Simulation summary

r²SCAN predicts that Ga₆P₃As₂Sb (space group P3m1, #156) has a lowest optical phonon at the zone centre (negative if imaginary) of 38.54 cm⁻¹, a mean lattice thermal conductivity at 300 K of 24.02 W/(m K), a lattice thermal conductivity across the c axis at 300 K of 29.02 W/(m K) and a mean lattice thermal conductivity at 300 K with a single isotope of each element of 24.68 W/(m K).

rVV10 predicts that SnBr2I2 (space group C2/c) (at 4.5 GPa) (remark: without LO-TO splitting) has a highest zone-center phonon frequency of 248 cm-1.

PET-MAD-S 1.6 (machine-learned potential) predicts that LuSc₅N₆ (space group P3̄m1, #164) has a bulk modulus of 194 GPa.

r²SCAN gives Na₂TlPS₄ (space group I4̄2m, #121) a formation energy of -0.88 eV/atom.

TPSS gives TaW₅ (space group Cmmm, #65) a density of states within about 0.2 eV of the Fermi level of 0.363 states/eV per atom.

r²SCAN predicts that Zr₂SiGeO₈ (space group I4̄m2, #119) (-1% biaxial strain in the (110) plane) has a volume of 11.3 Å³/atom.

vdW-DF2 predicts that InAl₃Sb₂As₂ (space group R3m, #160) has an elastic constant C44 of 23.69 GPa, a Poisson's ratio (Hill average) of 0.239, a Vickers hardness (empirical estimate) of 4.045 GPa, a longitudinal speed of sound in a polycrystal of 4.400 km/s, a transverse speed of sound in a polycrystal of 2.577 km/s and an elastic Debye temperature of 272.8 K.

GGA-PBEsol predicts that Mg₃InGe₈ (space group R3̄m, #166) has a density of states within about 0.4 eV of the Fermi level of 0.264 states/eV per atom, a shear modulus (Hill average) of 26.87 GPa, a Young's modulus (Hill average) of 69.20 GPa, an elastic constant C11 of 101.6 GPa, an elastic constant C12 of 32.61 GPa and an elastic constant C13 of 33.25 GPa.

HSEsol predicts that Mg₂Ge₂AsP₃ (space group C2, #5) has a calculated band gap of 1.94 eV.

LDA gives BaBi (space group P-6m2) a volume of 42.6 Å³/atom.

GGA-PBEsol gives Sc4NSe3 (space group Cmmm) a lowest optical phonon at the zone centre (negative if imaginary) of 107.6 cm⁻¹, an electron-phonon coupling constant λ of 0.294 and an electrons' mean free path at 300 K of 5.388 nm.

MVS gives AlB2AsPSb (space group Cm) a hole mass (harmonic mean over directions) of 0.284 m_e.

r²SCAN+D3(BJ)-ATM+SOC predicts that In₄GaP₃As₂ (space group R3m, #160) (+3% uniaxial strain along [11-20], other dimensions held) (remark: doubtful: the gap is so narrow that the bands may be crossed or inverted) has a calculated smallest direct gap of 0.133 eV.

PET-MAD-S 1.6 (machine-learned potential) gives BaPt₄Cd (space group F4̄3m, #216) (+2% biaxial strain in the (001) plane, other dimensions held) (remark: without LO-TO splitting) a highest zone-center phonon frequency of 174 cm-1.

r²SCAN gives ZnHgS2 (space group Pmn21) (+1.5% biaxial strain in the (001) plane) (remark: without LO-TO splitting) a highest zone-center phonon frequency of 317 cm-1.

HLE16 gives Li₂PbGeS₄ (space group I4̄2m, #121) (+1.2% uniaxial strain along [001]) a mean electronic relative permittivity of 5.568, a long-wavelength refractive index (mean over directions) of 2.360 and a birefringence (extraordinary less ordinary index) of -0.009.

SevenNet-0 (machine-learned potential) predicts that CsRbGeF₄Br₂ (space group I4̄m2, #119) has a bulk modulus of 13 GPa.

WC gives TaNi2Al (space group Fm-3m) (+1% biaxial strain in the (001) plane) a volume of 13.1 Å³/atom.

HSE06 predicts that GeSe (space group R-3m) (+2.4% shear strain between [1-100] and [11-20]) (remark: doubtful: so small a gap may close between the k-points) has a calculated band gap of 0.08 eV. Experimentally, unstrained GeSe (orthorhombic) has a band gap of 1.2 eV (approximate value).

LDA predicts that Be₂Ti (space group P6/mmm, #191) has a formation energy of -0.14 eV/atom.

AM05 predicts that tetragonal silver indium selenide (+0.5% biaxial strain in the (110) plane) has an energy relative to the unstrained cell of 0.311 meV/atom and a mean in-plane stress, positive in tension of 0.381 GPa.

r²SCANh predicts that In₂Ga₄As₃Sb₃ (space group P3m1, #156) has a calculated smallest direct gap of 0.379 eV.

PET-OMAD-S+D3(BJ) (machine-learned potential) predicts that Sc₂InAl₃N₆ (space group P3̄m1, #164) has a bulk modulus of 230 GPa.

PET-MAD-S 1.6+D3(BJ) (machine-learned potential) predicts that Ga₃B₂As₅ (space group Imm2, #44) has a volume of 18.4 Å³/atom.

GGA-PBEsol gives Zn2TeSe (space group Cm) (+2.4% biaxial strain in the (001) plane) a calculated band gap of 1.08 eV. As measured, unstrained ZnSe0.5Te0.5 (alloy, F-43m) has a band gap of 2.12 eV.

LDA gives Bi₃Sb₂Te (space group P3̄m1, #164) a density of states within about 0.2 eV of the Fermi level of 0.564 states/eV per atom.

GFN1-xTB (tight binding) gives Be4CdTe5 (space group I-4m2) (+0.8% uniaxial strain along [001]) a volume of 23.7 Å³/atom.

GGA-PBEsol predicts that antiperovskite Sr₃PbO (space group Pm3̄m, #221) has a formation energy of -1.53 eV/atom.

PET-MAD-S 1.6 (machine-learned potential) predicts that CaIn₄Sb₂ (space group C2/m, #12) has a volume of 27.6 Å³/atom.

HSE06 predicts that BaGaAlSe₄ (space group P4/nbm, #125) has a calculated smallest direct gap of 3.158 eV.

r²SCAN gives BeCdHg₃S₅ (space group R3m, #160) a mean electron effective mass of 0.09 m_e.

PET-OMAD-S (machine-learned potential) predicts that Hf₅NbAu₂ (space group P4̄m2, #115) has a bulk modulus of 136 GPa.